DFT results

BaYAgSTeSe (Cmc21) by DFT-HSE06 (remark: doubtful: it includes the strain energy of another functional's geometry) → BaYAgSSe₂–BaYAgSTe₂ mixing energy (Cmcm endmembers as reference) 6.181 meV/atom
monoclinic Ba₂Y₂Ag₂S₂TeSe₃ (Cm) by DFT-HSE06 (remark: doubtful: it includes the strain energy of another functional's geometry) → BaYAgSSe₂–BaYAgSTe₂ mixing energy (Cmcm endmembers as reference) 2.997 meV/atom